Simulation summary

Compound & Symmetry & System & Method & V/N [Å³ per atom] \\
\hline
Co6Pd & C2/m & - & DFT (PBEsol) & 11.1 \\
GeSi3O8 & P2/m & +2% uniaxial strain along [100] & PET-MAD-S 1.6 (machine-learned potential) & 8.2 \\